bismuth rhodium oxide Bi3RhO7 in #20, (110) face, outermost layer 2 Bi, subsurface 2 O; DFT (r2SCAN); azimuthally averaged tensile surface stress: 1.1 N/m